## Cl on O's site in amorphous In-Ga-Zn oxide (In:Ga:Zn = 1:3:2), at an O site originally bonded to Ga at 1.85 Å, In at 2.09 Å, In at 2.09 Å, Fermi level at the conduction band minimum, against ½Cl2 and ½O2
HSE06 (relaxed in HSE06) results
remark: a learned potential made the glass; not checked against measurements; one site in one model
formation energy (charge +1): 2.69 eV
formation energy (charge -1): 3.14 eV

## one extra H2O molecule (intact or dissociated into two OH groups) in low-density a-InGaZnO4 (5.24 g/cm³), at a site beside a void where it rests at charge 0 as two hydroxyls, with O bonded to Ga at 1.89 Å, In at 2.20 Å, and O bonded to Zn at 2.11 Å, Zn at 2.12 Å, In at 2.28 Å, Fermi level at the conduction band minimum, against water vapour
DD-PBE0 results
remark: a learned potential made the glass; not checked against measurements, and a related check on crystals missed; without dispersion; one site in one model; includes a lasting rearrangement of the glass
formation energy (charge 0): -1.30 eV

## TaNF3 adsorbed on the N-terminated (10-11) surface of ε-TaN
r²SCAN+rVV10//rev-vdW-DF2 results
remark: the same calculation in rev-vdW-DF2 missed its lab check
formation energy (against Ta(s), HF(g), NH3(g) and H2(g)): -7.71 eV

## amorphous indium gallium oxide (1:5 In:Ga) with one O replaced by N, O site originally coordinated by two Ga (1.87, 1.94 Å) and one In (2.16 Å), Fermi level at the CBM, referenced to ½N2 and ½O2
DD-PBE0 results
remark: a learned potential made the glass; not checked against measurements, and a related check on crystals missed; a single hole may be bound too weakly; one site in one model
formation energy (charge 0): 4.53 eV

## interstitial H near the a-HfO2/a-InGaZnO4 interface, z = 5.6 Å into a-HfO2 (z = 0 at interface 2), nearest bonded atoms 1 O at q = +1 and 2 Hf at q = -1, εF = ε_VBM of a-InGaZnO4, μ set by molecular H2
DFT-HSE06 results
remark: one site in one model; not checked against measurements
formation energy (charge +1): -3.27 eV
formation energy (charge -1): 4.17 eV

## SiHCl adsorbed on Si-terminated PtSi(011) (axes b < a < c)
RPBE//rev-vdW-DF2 results
remark: the same calculation in rev-vdW-DF2 missed its lab check
formation energy (against SiH4(g), HCl(g) and H2(g)): -0.83 eV

## NH2 adsorbed on Ru(0001) precovered with 2.0 tmm per nm², 1.02 nm² cell, tmm: trimethylenemethane
r²SCAN+rVV10//rev-vdW-DF2 results
remark: the same calculation in rev-vdW-DF2 missed its lab check on clean surfaces
formation energy (against NH3(g) and H2(g)): -0.69 eV
change in adsorption energy from the clean surface (positive if weaker): 0.12 eV

## amorphous gallium zinc oxide (1:2 Ga:Zn) with one O replaced by N, O site, original bond lengths 1.89 Å (Ga) and 1.96, 2.01, 2.02 Å (Zn), Fermi energy at the CBM, relative to ½N2 and ½O2
HSE06 (relaxed in HSE06) results
remark: a learned potential made the glass; not checked against measurements, and a related check on crystals missed; one site in one model
formation energy (charge +1): 5.48 eV
formation energy (charge 0): 4.73 eV
formation energy (charge -1): 3.76 eV

## CCHCHCC adsorbed on Mo(321)
RPBE//rev-vdW-DF2 results
remark: the same calculation in rev-vdW-DF2 missed its lab check
formation energy (against CH4(g) and H2(g)): 5.59 eV

## TiHBr3 on Al-terminated γ-TiAl(110)
rev-vdW-DF2 results
remark: this method missed its lab check
formation energy (against Ti(s), HBr(g) and H2(g)): -6.09 eV

## Mo(NH2)(HF)F5(ads) on β-Mo2N(001) (Mo/N-term.)
RPBE//rev-vdW-DF2 results
remark: the same calculation in rev-vdW-DF2 missed its lab check; some starts fell apart, so it may be short-lived
formation energy (against Mo(s), HF(g), NH3(g) and H2(g)): -3.73 eV

## CH2CCHC* on Rh(111)
r²SCAN+rVV10//rev-vdW-DF2 results
remark: the same calculation in rev-vdW-DF2 missed its lab check; the slab's lower magnetic state isn't used
formation energy (against CH4(g) and H2(g)): 4.16 eV

## amorphous indium zinc oxide (1:1 In:Zn) with one O replaced by Cl, O site, original bond lengths 1.93 Å (Zn) and 2.11, 2.13, 2.62 Å (In), Fermi energy at the CBM, relative to ½Cl2 and ½O2
DD-PBE0 results
remark: a learned potential made the glass; not checked against measurements; one site in one model; in a larger cell the conduction band may take its electrons; includes a lasting rearrangement of the glass
formation energy (charge -1): 2.70 eV

## CHCHCHCHC on the mixed aluminum/nickel-terminated NiAl (110) surface
optB88-vdW//rev-vdW-DF2 results
remark: the same calculation in rev-vdW-DF2 missed its lab check
formation energy (against CH4(g) and H2(g)): 6.28 eV

## silicon adatom on silicon-precovered iridium (111) (7.8 × 10¹⁴ preadsorbed atoms/cm²), 1.03 nm² surface supercell
RPBE//rev-vdW-DF2 results
remark: the same calculation in rev-vdW-DF2 missed its lab check on clean surfaces
formation energy (against SiH4(g) and H2(g)): -0.47 eV
change in adsorption energy from the clean surface (positive if weaker): 0.73 eV

## Si2 on the mixed aluminum/scandium-terminated Al3Sc (111) surface
r²SCAN+rVV10//rev-vdW-DF2 results
remark: the same calculation in rev-vdW-DF2 missed its lab check
formation energy (against SiH4(g) and H2(g)): 0.05 eV

## amorphous gallium zinc oxide (1:5 Ga:Zn) with one O replaced by Cl, O site, original bond lengths 1.82 Å (Ga) and 1.94, 2.07, 2.11 Å (Zn), Fermi energy at the CBM, relative to ½Cl2 and ½O2
HISS results
remark: a learned potential made the glass; not checked against measurements; one site in one model; the ion has left its site, so it's more like an interstitial near a neutral vacancy
formation energy (charge -1): 2.25 eV

## F on O's site in amorphous In-Zn oxide (In:Zn = 1:5), at an O site originally bonded to Zn at 1.98 Å, In at 2.09 Å, In at 2.10 Å, Fermi level at the conduction band minimum, against ½F2 and ½O2
HISS results
remark: a learned potential made the glass; not checked against measurements; one site in one model
formation energy (charge +1): -1.27 eV

## cubic titanium nitride (TiN) (Fm-3m), neutral Ti vacancy (V_Ti)
RPBE on r²SCAN geometries results
remark: not checked against measurements
formation energy (against bulk Ti): 2.75 eV

## Ni(CH2CHCH)Cp adsorbed on Si-terminated NiSi2(111)
optB88-vdW//rev-vdW-DF2 results
remark: the same calculation in rev-vdW-DF2 missed its lab check
formation energy (against Ni(s), CH4(g) and H2(g)): 7.82 eV

## N occupying the oxygen site in amorphous 4:2:3 In-Ga-Zn oxide, averaged across sites, EF at the CBM, relative to half the N2 and half the O2 energies
DFT-HSE06 results
remark: a learned potential made the glass; not checked against measurements, and a related check on crystals missed; a single hole may be bound too weakly
formation energy (charge 0): 4.70 eV

## cyclo[CCCCHCHCH] adsorbed on Si/Ti-terminated C54-TiSi2(131) (axes a < b < c)
optB88-vdW//rev-vdW-DF2 results
remark: the same calculation in rev-vdW-DF2 missed its lab check
formation energy (against CH4(g) and H2(g)): 6.58 eV

## interstitial hydrogen near the interface of a HfO2/SiO2 stack on Si0.75Ge0.25(001) strained to the Si lattice, 0.4 Å into the Si0.75Ge0.25 from interface 4, the lower (001) face of Si0.75Ge0.25 against SiO2, bonded to 2 Si at charge +1, bonded to 1 Si at charge -1, Fermi level at the VBM of Si0.75Ge0.25, against H2 molecules
DFT-r2SCAN results
remark: one site in one model; not checked against measurements
formation energy (charge +1): 0.80 eV
formation energy (charge 0): 1.27 eV

## WCp adsorbed on W(110)
r²SCAN+rVV10//rev-vdW-DF2 results
remark: the same calculation in rev-vdW-DF2 missed its lab check
formation energy (against W(s), CH4(g) and H2(g)): 5.37 eV

## F_O in a-Ga2O3, at an O site with original Ga–O bond lengths of 1.83, 1.90 and 1.93 Å, EF at the CBM, referenced to ½F2 and ½O2
HISS results
remark: a learned potential made the glass; not checked against measurements; one site in one model
formation energy (charge +1): 1.05 eV

## CH3C adsorbed on Al-terminated θ-CuAl2(001)
optB88-vdW//rev-vdW-DF2 results
remark: the same calculation in rev-vdW-DF2 missed its lab check
formation energy (against CH4(g) and H2(g)): 1.39 eV

## N on O's site in amorphous In-Ga-Zn oxide (In:Ga:Zn = 2:1:3), at an O site originally bonded to In at 2.05 Å, Zn at 2.16 Å, In at 2.28 Å, In at 2.29 Å, Fermi level at the conduction band minimum, against ½N2 and ½O2
DFT-r2SCAN results
remark: a learned potential made the glass; not checked against measurements, and a related check on crystals missed; one site in one model
formation energy (charge +1): 5.04 eV
formation energy (charge -1): 4.43 eV

## a-In-Zn-O (In:Zn = 5:1) containing an F_i defect, fluoride site at q = -1, bond lengths F–Zn 2.01 Å and F–In 2.14 Å, EF at the CBM, referenced to ½F2
DFT-r2SCAN results
remark: a learned potential made the glass; not checked against measurements; one site in one model
formation energy (charge -1): -2.56 eV

## OSiO on the Si-terminated IrSi(011) surface (axes b < a < c)
optB88-vdW//rev-vdW-DF2 results
remark: the same calculation in rev-vdW-DF2 missed its lab check
formation energy (against H2O(g), SiH4(g) and H2(g)): -3.08 eV

## SiH3 adsorbed on Si-terminated tetragonal MoSi2(112)
optB88-vdW//rev-vdW-DF2 results
remark: the same calculation in rev-vdW-DF2 missed its lab check
formation energy (against SiH4(g) and H2(g)): -0.80 eV

## CH3CH(CH2)NC* on Ni(111)
rev-vdW-DF2 results
remark: this method missed its lab check
formation energy (against CH4(g), NH3(g) and H2(g)): 4.03 eV

## Al(CH3)2Cl2 on the mixed aluminum/cobalt-terminated CoAl (110) surface
r²SCAN+rVV10//rev-vdW-DF2 results
remark: the same calculation in rev-vdW-DF2 missed its lab check; a bond is so stretched that an adsorbate may be little more than its pieces; a pose with a barely broken bond is lower; some starts fell apart, so it may be short-lived; the slab's lower magnetic state isn't used
formation energy (against Al(s), CH4(g), HCl(g) and H2(g)): -3.40 eV